DFT results

| Compound | Symmetry | System | Method | Electron work function [eV] |
|---|---|---|---|---|
| orthorhombic V5Ge(010) | Cmmm | terminated by V over V and V | r2SCAN | 4.79 |
| tetragonal ordered TiVGe0.5Si0.5(001) | P4mm | terminated by Ti over Si | r2SCAN | 3.27 |
| tetragonal NiPt4(110) | I4/m | terminated by Pt over Pt and Pt | r2SCAN | 5.22 |
| monoclinic molybdenum sesquisulfide(10-1) | P2_1/m | terminated by S over S and MoS | r2SCAN | 4.62 |